[r2SCAN+rVV10] CsPd2S3 (R-3m, No. 166): effective mass of electrons in the (001) plane = 0.40 mₑ, effective electron mass in the c direction = 1.2 mₑ
[DFT-r2SCAN] CaCu5Al2 (Immm, No. 71): electric field gradient Vzz at Ca = -2.06 ×10²¹ V/m², quadrupole asymmetry parameter for calcium = 0.73, magnitude of the Ca quadrupole coupling constant = 2.04 MHz, highest nuclear quadrupole resonance frequency of calcium = 0.411 MHz, electric field gradient Vzz at Al = -2.31 ×10²¹ V/m², quadrupole asymmetry parameter for aluminum = 0.45